Simulation summary

RbLiZrF6 [P-31c] | r2SCAN + SOC | spin-splitting energy ΔE (VB): 0.00 meV | linear-in-k valence-band spin-splitting parameter: 0.00 eV Å | CB spin splitting: 0.00 meV | spin-splitting coefficient αCB: 0.00 eV Å
Ba3PbCl8 [I4/mmm] | r2SCAN + SOC | spin-splitting energy ΔE (VB): 0.00 meV | linear-in-k valence-band spin-splitting parameter: 0.00 eV Å | CB spin splitting: 0.00 meV | spin-splitting coefficient αCB: 0.00 eV Å
C13H13N3O2 [P21] | r2SCAN + SOC | spin-splitting energy ΔE (VB): 2 meV | CB spin splitting: 0.00 meV
Li3Tl(NO3)4 [R32] | r2SCAN + SOC | spin-splitting energy ΔE (VB): 1 meV | CB spin splitting: 20 meV | spin-splitting coefficient αCB: 0.10 eV Å
CaZrCl6 [C2/m] | r2SCAN + SOC | spin-splitting energy ΔE (VB): 0.00 meV | linear-in-k valence-band spin-splitting parameter: 0.00 eV Å | CB spin splitting: 0.00 meV | spin-splitting coefficient αCB: 0.00 eV Å
Hf(O2)(SO4) [Pnma] | r2SCAN + SOC | spin-splitting energy ΔE (VB): 0.00 meV | linear-in-k valence-band spin-splitting parameter: 0.00 eV Å | CB spin splitting: 0.00 meV | spin-splitting coefficient αCB: 0.00 eV Å
Zn2BeO3 [Imm2] | r2SCAN + SOC | spin-splitting energy ΔE (VB): 0.00 meV | CB spin splitting: 0.00 meV
C12H12F3NO3S [P1] | r2SCAN + SOC | spin-splitting energy ΔE (VB): 0.00 meV | CB spin splitting: 0.00 meV